Calculated properties

CaFe4P12 in Im-3 was studied in r2SCAN, where its volume equals 14 Å³/atom.
Within r2SCAN, Al1 Pt1 Ti1 in P-62m is found to have a density of 9.32 g/cm³, an energy above competing phases of 34 meV/atom, a cohesive energy of 5.61 eV/atom and a states at Fermi level of 0.66 per eV per atom.